Calculated properties

[ωB97M-V//r²SCAN+rVV10] HfF4(100) with a single HfF4 unit added, reaction Hf* + 4 F* + 2 pyridine(g) → HfF4(py)2(g) (py = pyridine) at the added Hf atom (originally bonded to 6 F), 1.52 nm² cell (remark: not checked against measurements): overall reaction energy per atom removed = -0.12 eV
[HSE06-D3(BJ)//r²SCAN+rVV10] bixbyite-structure In2O3(111) fluorinated to 3.4 F per nm², reaction In* + 3 F* + SiCl4(g) → In vacancy + InF2Cl(g) + SiFCl3(g) at a top In atom (originally bonded to 3 O and 3 F), 1.78 nm² cell (remark: r2SCAN+rVV10 missed its lab check on which materials etch): overall reaction energy per atom removed = 5.01 eV
[RPBE//r²SCAN+rVV10] (010) YF3 surface, reaction Y* + 3 F* + 3 C2H6(g) → Y vacancy + Y(C2H5)3(g) + 3 HF(g) at a top Y atom (originally bonded to 8 F), 1.66 nm² cell (remark: r2SCAN+rVV10 missed its lab check on which materials etch): overall reaction energy per atom removed = 11.78 eV
[HSE06-D3(BJ)//r²SCAN+rVV10] (110) ZnF2 surface, reaction Zn* + 2 F* + CH3OH(g) → Zn vacancy + ZnF(OCH3)(g) + HF(g) at a top Zn atom (originally bonded to 5 F), 1.65 nm² cell (remark: r2SCAN+rVV10 missed its lab check on which materials etch): overall reaction energy per atom removed = 3.95 eV